Calculated properties

[LDA] Ga4I7 (gallium iodide) (space group R-3m, no. 166), in the unit cell of Ga4Br7: calculated band gap = 0.6 eV
[GGA-PBEsol] NbAs2 (niobium arsenide) (space group I4/mmm, no. 139): elastic Debye temperature = 453.5 K
[HSE06] BiFeO3 (space group R3c), spins alternating (0001) planes: calculated band gap = 3.4 eV
[GGA-PBEsol] Na3As-type Na3Sb, (0001) biaxial strain, ε = +0.75%: lowest optical phonon at the zone centre (negative if imaginary) = 46.11 cm⁻¹
[r²SCAN] CuZn2Mn9O16 (copper zinc manganese oxide) (space group C2, no. 5): largest spin moment on one atom = 4.400 μB
[MACE-MPA-0 (machine-learned potential)] Pb3S2Se (space group P-3m1): elastic constant C44 = 34.29 GPa, Poisson's ratio (Hill average) = 0.287, longitudinal speed of sound in a polycrystal = 3.243 km/s, transverse speed of sound in a polycrystal = 1.772 km/s, elastic Debye temperature = 193.1 K
[PBE+D3(BJ)] NbPtS2Se2 (space group P2/m): formation energy = -0.5 eV/atom
[RPBE] CsAu3Se2 (cesium gold selenide) (space group P-3m1, no. 164): calculated smallest direct gap = 2.741 eV